Formula	System	Theory	Shortest O–Mo interatomic distance involving the solute [Å]	QTAIM charge of the O solute [e]	Voronoi polyhedral volume of the O solute atom [Å^3]
O impurity at the bcc-Mo Σ11(332)[1-10] STGB	energetically preferred site, 0.93 nm² of boundary area per solute atom	r2SCAN	2.01	-1.24	11.3